Simulation summary

Task: estimate the hybrid DFT (HSE06) result for PdNiSi2 (space group Pmn21) (on the lattice of CoNiSi2).
Answer: near-Fermi-level density of states (DOS, window half-width ≈ 0.2 eV) 0.194 states/eV per atom

Q: What does HISS give for ZnGa2SeS3 (space group Cm)?
A: The calculated minimum vertical band gap is 3.172 eV.

Q: What does MACE-MPA-0 (machine-learned potential) give for Fe<sub>4</sub>Ni<sub>5</sub> (space group I4/mmm)?
A: The B<sub>0</sub> is 181 GPa.

Q: What does SevenNet-0 (machine-learned potential) give for TiNbMoAl (space group P4mm)?
A: The C44 is 43.67 GPa, the VRH Poisson's ratio is 0.423, the longitudinal wave velocity of the polycrystalline aggregate is 5.361 km s⁻¹, the polycrystalline transverse sound velocity is 1.953 km s⁻¹ and the θ<sub>D</sub> from the mean sound velocity is 259.4 K.